Formula, Symmetry, Case, Functional, Calculated widest gap near the Fermi level [eV], Calculated gap between filled and empty levels [eV]
Mg2TaN3, C2/c, "Se substituting for N (next to 3 Mg and 2 Ta), 1 in 24", BLYP, 1.603, 0.000